| Compound | Symmetry | Functional | Remark | Result |
|---|---|---|---|---|
| ZnAu₄Mg₂Ca | R3̄m, No. 166 | r²SCAN | - | product of resistivity and electron mean free path along the least favourable axis 19.9 ×10⁻¹⁶ Ω m² |
| Hf5Zn3 | P4/mmm | r²SCAN | metallic, and in good metals electrons carry most of the heat | K/G 2.03; compressional wave velocity 4.08 km s⁻¹; speed of sound (transverse waves) 2.23 km s⁻¹; average elastic wave velocity vm 2.48 km s⁻¹; Debye temperature 277 K; minimum lattice thermal conductivity 0.67 W m-1 K-1 |
| InPt₅Pd₆ | Cmmm, No. 65 | r²SCAN | - | Pd–Pt nearest-neighbor distance 2.77 Å; distance between nearest platinum atoms 2.78 Å; Pd–In nearest-neighbor distance 2.79 Å |
| In₂MnSe₂S₂ | R3m, No. 160 | r²SCAN+rVV10 | - | single-crystal elastic constant C11 87.1 GPa; single-crystal elastic constant C12 48.6 GPa; single-crystal elastic constant C13 42.9 GPa; single-crystal elastic constant C33 50.5 GPa; single-crystal elastic constant C44 13.9 GPa; single-crystal elastic constant C14 -5.2 GPa |
| GaFeMn | Pnma, No. 62 | r²SCAN | - | product of resistivity and electron mean free path along the least favourable axis 21.0 ×10⁻¹⁶ Ω m²; spin polarization of the current 74 % |
| LiAcC₂N₄ | P2₁/m, No. 11 | r²SCAN | - | energy above the convex hull 0.0 meV atom⁻¹; atomization energy per atom 5.82 eV/atom; density 4.78 g/cm^3; formation energy per atom including spin-orbit coupling -0.885 eV/atom |
| TaRhSr₂O₆ | Fm3̄m, No. 225 | r²SCAN | - | formation energy per atom -2.74 eV/atom |
| C₁₀H₁₄ | P2₁/c, No. 14 | r²SCAN+rVV10 shifted to the HSE06 gap | - | direct optical absorption onset E_onset at 1 μm⁻¹ 4.95 eV; theoretical absorption onset energy minus bandgap 0.07 eV; direct optical absorption onset E_onset at 10 μm⁻¹ 5.04 eV; coefficient of direct absorption for 589 nm light 0.00 per μm; limiting efficiency of a 0.5-micrometre-thick solar cell based on the direct absorption spectrum 0.0 % |